Calculated properties

When ScZrPt<sub>2</sub> [P-3m1] (wavelength: 633, thickness: 10) is calculated with GGA-PBEsol, the yellowness b* is 25, the chroma C* is 25, the share of sunlight that a flat surface absorbs is 39 %, the transmittance of daylight through a film 10 nm thick is 39 %, the width of the hyperbolic range of photon energy is 0.00 eV and the contrast of the reflectance between polarisations at 633 nm is 6 points. We ran GGA-PBEsol on UScC<sub>2</sub> [R-3m] (wavelength: 633, thickness: 10) and found that its yellowness b* is 3, its chroma C* is 3, its share of sunlight that a flat surface absorbs is 54 %, its transmittance of daylight through a film 10 nm thick is 27 %, its width of the hyperbolic range of photon energy is 0.00 eV and its contrast of the reflectance between polarisations at 633 nm is 14 points. We ran r²SCAN on KCu2S2 [Imm2] (wavelength: 633, thickness: 10) and found that its yellowness b* is 45, its chroma C* is 62, its share of sunlight that a flat surface absorbs is 60 %, its share of daylight that a film 10 nm thick passes is 96 % and its width of the hyperbolic range of photon energy is 1.90 eV. We ran GGA-PBEsol on Au<sub>4</sub>Sn<sub>5</sub> [R3m] (wavelength: 633, thickness: 10) and found that its yellowness b* is 2, its chroma C* is 2, its share of sunlight that a flat surface absorbs is 19 %, its transmittance of daylight through a film 10 nm thick is 18 %, its width of the hyperbolic range of photon energy is 0.00 eV and its contrast of the reflectance between polarisations at 633 nm is 1 points. When CaPt<sub>2</sub>Al<sub>2</sub> [I4/mmm] (wavelength: 633, thickness: 10) is calculated with GGA-PBEsol, the yellowness b* is 23, the chroma C* is 23, the share of sunlight that a flat surface absorbs is 29 %, the transmittance of daylight through a film 10 nm thick is 40 %, the width of the hyperbolic range of photon energy is 0.00 eV and the contrast of the reflectance between polarisations at 633 nm is 6 points. When Li<sub>2</sub>Cd<sub>2</sub>Sn [P4/mbm] (wavelength: 300, thickness: 10) is calculated with GGA-PBEsol, the yellowness b* is 1, the chroma C* is 2, the share of sunlight that a flat surface absorbs is 20 %, the transmittance of daylight through a film 10 nm thick is 19 %, the width of the hyperbolic range of photon energy is 0.00 eV and the contrast of the reflectance between polarisations at 300 nm is 15 points. When Li<sub>3</sub>MgPt<sub>2</sub>Ge<sub>2</sub> [R3m] (wavelength: 633, thickness: 10) is calculated with GGA-PBEsol, the yellowness b* is 41, the chroma C* is 48, the share of sunlight that a flat surface absorbs is 30 %, the transmittance of daylight through a film 10 nm thick is 75 %, the width of the hyperbolic range of photon energy is 0.00 eV and the contrast of the reflectance between polarisations at 633 nm is 1 points. We ran GGA-PBEsol on CaCu3Zn2 [P6/mmm] (wavelength: 800, thickness: 10) and found that its yellowness b* is 12, its chroma C* is 13, its share of sunlight that a flat surface absorbs is 23 %, its transmittance of daylight through a film 10 nm thick is 49 %, its width of the hyperbolic range of photon energy is 0.00 eV and its contrast of the reflectance between polarisations at 800 nm is 13 points. We ran GGA-PBE on 1T-LiTiS<sub>2</sub> [P-3m1] (wavelength: 633, thickness: 10) and found that its yellowness b* is 16, its chroma C* is 19, its share of sunlight that a flat surface absorbs is 64 %, its share of daylight that a film 10 nm thick passes is 67 % and its width of the hyperbolic range of photon energy is 0.47 eV. When LiAcSb<sub>2</sub>Se [P4/nmm] (wavelength: 1064, thickness: 10) is calculated with GGA-PBEsol, the yellowness b* is 27, the chroma C* is 27, the share of sunlight that a flat surface absorbs is 41 %, the transmittance of daylight through a film 10 nm thick is 65 %, the width of the hyperbolic range of photon energy is 1.97 eV and the contrast of the reflectance between polarisations at 1064 nm is 63 points. When K3Cu3S4 [P-6m2] (wavelength: 633, thickness: 10) is calculated with r²SCAN, the yellowness b* is 23, the chroma C* is 28, the share of sunlight that a flat surface absorbs is 66 %, the share of daylight that a film 10 nm thick passes is 92 % and the width of the hyperbolic range of photon energy is 0.99 eV. We ran r²SCAN on Ca<sub>4</sub>Bi<sub>3</sub>Sb [Pm-3m] (wavelength: 550, thickness: 10) and found that its yellowness b* is 18, its chroma C* is 35, its share of sunlight that a flat surface absorbs is 55 %, its share of daylight that a film 10 nm thick passes is 70 % and its width of the hyperbolic range of photon energy is 0.00 eV. We ran GGA-PBEsol on Sc<sub>2</sub>Cd<sub>6</sub>SnC [R-3m] (wavelength: 532, thickness: 10) and found that its yellowness b* is 2, its chroma C* is 2, its share of sunlight that a flat surface absorbs is 17 %, its transmittance of daylight through a film 10 nm thick is 19 %, its width of the hyperbolic range of photon energy is 0.00 eV and its contrast of the reflectance between polarisations at 532 nm is 0 points. When Zr<sub>2</sub>P<sub>3</sub>S [P4mm] (wavelength: 633, thickness: 10) is calculated with r²SCAN+rVV10, the yellowness b* is 4, the chroma C* is 4, the share of sunlight that a flat surface absorbs is 47 %, the transmittance of daylight through a film 10 nm thick is 20 %, the width of the hyperbolic range of photon energy is 0.60 eV and the contrast of the reflectance between polarisations at 633 nm is 9 points. We ran GGA-PBEsol on CaCu<sub>2</sub>Ga<sub>2</sub> [I4/mmm] (wavelength: 633, thickness: 10) and found that its yellowness b* is 12, its chroma C* is 13, its share of sunlight that a flat surface absorbs is 24 %, its transmittance of daylight through a film 10 nm thick is 36 %, its width of the hyperbolic range of photon energy is 0.00 eV and its contrast of the reflectance between polarisations at 633 nm is 9 points.